| formula | system | theory | remark | per-cell infrared absorption intensity summed over x and y in the surface plane [km/mol] |
|---|---|---|---|---|
| (101) surface of α-cristobalite SiO2 with 4.9 Q³ silanols/nm² | band of the O-H stretch of hydrogen-bonded OH bonded to Hf and Si (one mode per cell) at the reacting site before the step O-HfCl3* + MeOH → O-HfCl2(OMe)* + HCl (earlier: HfCl4 binds at O-H and loses Cl as HCl), cell area 1.6 nm² | GGA-PBEsol | not checked against measurements; rough, from few k-points | 920 |